transition-state theory on HSE06-D3(BJ)//r²SCAN+rVV10 run on Si(110), with one F on each top Si atom, etch step Cl2(g) → Cl (on a further Si and its neighbour Si) + Cl (on the site's own Si), with the surface's Si-Si parted (the first reaction of Cl2 near the Si-Si chain bond of (*Si)(*SiF)2SiF), 1.25 nm² cell (remark: r2SCAN+rVV10 missed its lab check on barriers; a higher saddle may lie on the way; another bond may react more easily) finished: log10 of the forward rate per vacant site (s⁻¹) from the gas at a reactant partial pressure of 1 Torr and 25 °C = -12.4, log10 of the forward rate per vacant site (s⁻¹) from the gas at a reactant partial pressure of 1 Torr and 250 °C = -6.2, log10 of the forward rate per vacant site (s⁻¹) from the gas at a reactant partial pressure of 1 Torr and 600 °C = -2.7, decadic logarithm of the barrier-crossing rate constant in s⁻¹ from the adsorbed state at 25 °C = -5.9, decadic logarithm of the barrier-crossing rate constant in s⁻¹ from the adsorbed state at 250 °C = 1.6
transition-state theory on RPBE//r²SCAN+rVV10 run on α-cristobalite SiO2(101) with a single-silanol density of 4.9 nm⁻², reaction O-Zr(MeCp)2(OMe)* + NH3 → O-Zr(MeCp)2(NH2)* + MeOH (co-reactant's ligand exchange; following O-H* + Zr(MeCp)2Me(OMe) → O-Zr(MeCp)2(OMe)* + CH4; the grafted Zr is bonded to one O of the surface), simulation box cross-sectional area: 1.63 nm2 (remark: r2SCAN+rVV10 missed its lab check on barriers) finished: log10 of the gas-surface reaction rate per available site (s⁻¹) at a reactant partial pressure of 1 Torr and 100 °C = -6.3, log10 of the gas-surface reaction rate per available site (s⁻¹) at a reactant partial pressure of 1 Torr and 200 °C = -4.5, log10 of the gas-surface reaction rate per available site (s⁻¹) at a reactant partial pressure of 1 Torr and 300 °C = -3.3, log10 of the gas-surface reaction rate per available site (s⁻¹) at a reactant partial pressure of 1 Torr and 400 °C = -2.5, decadic logarithm of the unimolecular rate constant (s⁻¹) for reaction of the adsorbed complex at 100 °C = 2.1
transition-state theory on rev-vdW-DF2//r²SCAN+rVV10 run on Ge(111):H (1 H per top Ge), etch step (*Ge)SiH2(OH) + HF(g) → *GeH + SiH2F(OH)(g) (HF breaking the last Si-Ge back bond), simulation box with 1.25 nm² in-plane area (remark: r2SCAN+rVV10 missed its lab check on barriers) finished: log10 of the forward rate per vacant site (s⁻¹) from the gas at a reactant partial pressure of 1 Torr and 25 °C = -14.4, log10 of the forward rate per vacant site (s⁻¹) from the gas at a reactant partial pressure of 1 Torr and 250 °C = -7.2, log10 of the forward rate per vacant site (s⁻¹) from the gas at a reactant partial pressure of 1 Torr and 600 °C = -3.3, decadic logarithm of the barrier-crossing rate constant in s⁻¹ from the adsorbed state at 25 °C = -10.7, decadic logarithm of the barrier-crossing rate constant in s⁻¹ from the adsorbed state at 250 °C = -1.0, decadic logarithm of the barrier-crossing rate constant in s⁻¹ from the adsorbed state at 600 °C = 4.1